Computed values

When a neutral Nb monovacancy in TaNbW<sub>2</sub> (No. 47) (32-atom host supercell) is calculated with r2SCAN, the avg. 1NN radial relaxation around the defect (+ outward, − inward) is -0.075 angstrom and the largest atomic shift in the host crystal is 0.102 angstrom.
When a neutral Si-on-Ni antisite defect in Ta<sub>2</sub>RuNiSi<sub>2</sub> (No. 160) (24-atom host supercell) is calculated with r2SCAN, the avg. 1NN radial relaxation around the defect (+ outward, − inward) is 0.069 angstrom and the largest atomic shift in the host crystal is 0.125 angstrom.
We ran r2SCAN on a neutral Ag monovacancy in LaAg<sub>2</sub>Al<sub>3</sub> (No. 191) (36-atom host supercell) and found that its avg. 1NN radial relaxation around the defect (+ outward, − inward) is -0.063 angstrom and its largest atomic shift in the host crystal is 0.089 angstrom.
We ran r2SCAN on a neutral Mn vacancy (next to 4 Fe and 4 Mn) in Mn3Fe4Co (C2/m) (32-atom cell) (remark: doubtful: the cell may not be fully relaxed) and found that its avg. 1NN radial relaxation around the defect (+ outward, − inward) is -0.169 angstrom and its largest atomic shift in the host crystal is 0.263 angstrom.
When a neutral Fe monovacancy (site 3 of 4) in Fe<sub>11</sub>Co<sub>5</sub> (No. 123) (32-atom host supercell) is calculated with r2SCAN, the avg. 1NN radial relaxation around the defect (+ outward, − inward) is -0.082 angstrom and the largest atomic shift in the host crystal is 0.082 angstrom.
When a neutral S monovacancy (site 1 of 8) in Cd<sub>3</sub>HgS<sub>4</sub> (No. 1) (32-atom host supercell) is calculated with r2SCAN, the avg. 1NN radial relaxation around the defect (+ outward, − inward) is -0.108 angstrom and the largest atomic shift in the host crystal is 1.411 angstrom.
When a neutral Ca vacancy in CaMg2PAs (P3m1) (45-atom cell) is calculated with r2SCAN, the avg. 1NN radial relaxation around the defect (+ outward, − inward) is 0.060 angstrom and the largest atomic shift in the host crystal is 0.133 angstrom.
We ran r2SCAN on a neutral La-on-Sr antisite (site 1 of 2) in Sr2LaInTe4 (P2/m) (32-atom cell) and found that its avg. 1NN radial relaxation around the defect (+ outward, − inward) is -0.070 angstrom and its largest atomic shift in the host crystal is 0.086 angstrom.